Calculated properties

Q: What does r2SCAN+rVV10 give for a short-circuited CoSi2(001)/Hf0.5Zr0.5O2(001)/CoSi2(001) capacitor with a ferroelectric Pca2_1 film and Si-terminated electrodes (8 cation planes thick, ordered alloy, fluorite-type CoSi2 strained to fit the film, abrupt single-domain model, polarization counted from cubic fluorite, with 1/2 O added for each outermost cation at its top interface, polarized toward the top interface, at the interface that the polarization points away from) (remark: not checked against measurements; the electrode is strained by up to 5.1%)?
A: The areal density of Hf(film)–Si(electrode) contacts is 11.4 per nm², the d_min(Hf_film–Si_electrode) is 3.18 Å and the mean contact distance d(Hf_film–Si_electrode) is 3.31 Å.